| Compound | Space group | Functional | Result |
|---|---|---|---|
| Cu₂GaSeS₂ | Cc, no. 9 | r2SCAN | field gradient Vzz (Ga) -2.51 ×10²¹ V/m²; field gradient's asymmetry (Ga) 0.69; quadrupole coupling size (Ga) 10.4 MHz; highest NQR line (Ga) 5.60 MHz; field gradient Vzz (Se) 11.9 ×10²¹ V/m²; field gradient's asymmetry (Se) 0.52 |
| Sc₅Sb₂As | Pnma, no. 62 | r2SCAN | field gradient Vzz (Sb) -5.17 ×10²¹ V/m²; field gradient's asymmetry (Sb) 0.77; quadrupole coupling size (Sb) 67.8 MHz; highest NQR line (Sb) 18.6 MHz; field gradient Vzz (As) 4.54 ×10²¹ V/m²; field gradient's asymmetry (As) 0.17 |
| intermetallic CoPdCu | P4/nmm, no. 129 | r2SCAN | field gradient Vzz (Co) 0.48 ×10²¹ V/m²; field gradient's asymmetry (Co) 0.00; quadrupole coupling size (Co) 4.83 MHz; highest NQR line (Co) 1.03 MHz; field gradient Vzz (Pd) -0.01 ×10²¹ V/m²; field gradient Vzz (Cu) -0.49 ×10²¹ V/m² |
| CaGaP (calcium gallium phosphide) | Pnma, no. 62 | r2SCAN | field gradient Vzz (Ca) 1.66 ×10²¹ V/m²; field gradient's asymmetry (Ca) 0.16; quadrupole coupling size (Ca) 1.64 MHz; highest NQR line (Ca) 0.350 MHz; field gradient Vzz (Ga) 7.03 ×10²¹ V/m²; field gradient's asymmetry (Ga) 0.52 |
| Y₃Co₂Si₃ (yttrium cobalt silicide) | Cmcm, no. 63 | r2SCAN | field gradient Vzz (Co) -5.04 ×10²¹ V/m²; field gradient's asymmetry (Co) 0.95; quadrupole coupling size (Co) 51.1 MHz; highest NQR line (Co) 9.89 MHz |
| CaLaCuSe₃ (calcium lanthanum copper selenide) | Pnma, no. 62 | r2SCAN+rVV10 | field gradient Vzz (Ca) 1.06 ×10²¹ V/m²; field gradient's asymmetry (Ca) 0.91; quadrupole coupling size (Ca) 1.04 MHz; highest NQR line (Ca) 0.204 MHz; field gradient Vzz (La) -4.13 ×10²¹ V/m²; field gradient's asymmetry (La) 0.44 |
| Sr₂Cu₄GeAs₃ | P4̄m2, no. 115 | r2SCAN | field gradient Vzz (Sr) 1.90 ×10²¹ V/m²; field gradient's asymmetry (Sr) 0.64; quadrupole coupling size (Sr) 14.0 MHz; highest NQR line (Sr) 2.26 MHz; field gradient Vzz (Ge) -17.9 ×10²¹ V/m²; field gradient's asymmetry (Ge) 0.00 |
| CsCe₂US₈ (cesium cerium uranium sulfide) | P1̄, no. 2 | r2SCAN+rVV10 | field gradient Vzz (Cs) -5.20 ×10²¹ V/m²; field gradient's asymmetry (Cs) 0.32; quadrupole coupling size (Cs) 0.431 MHz; highest NQR line (Cs) 0.091 MHz |
| LiZnInCl₆ (lithium zinc indium chloride) | P3̄1c, no. 163 | r2SCAN | field gradient Vzz (Li) -0.02 ×10²¹ V/m²; field gradient's asymmetry (Li) 0.00; quadrupole coupling size (Li) 0.019 MHz; highest NQR line (Li) 0.010 MHz; field gradient Vzz (Zn) 0.081 ×10²¹ V/m²; field gradient's asymmetry (Zn) 0.00 |
| C₁₈H₁₀S₂ | P2₁/c, no. 14 | r2SCAN+rVV10 | field gradient Vzz (S) -18.7 ×10²¹ V/m²; field gradient's asymmetry (S) 0.99; quadrupole coupling size (S) 31.4 MHz; highest NQR line (S) 18.1 MHz |
| intermetallic Ti₄Al₃ | P6/mmm, no. 191 | r2SCAN | field gradient Vzz (Al) -1.32 ×10²¹ V/m²; field gradient's asymmetry (Al) 0.47; quadrupole coupling size (Al) 4.67 MHz; highest NQR line (Al) 1.35 MHz |
| Ca₃MoN₃ (calcium molybdenum nitride) | Cmcm, no. 63 | r2SCAN | field gradient Vzz (Mo) 23.4 ×10²¹ V/m²; field gradient's asymmetry (Mo) 0.68; quadrupole coupling size (Mo) 12.4 MHz; highest NQR line (Mo) 3.47 MHz |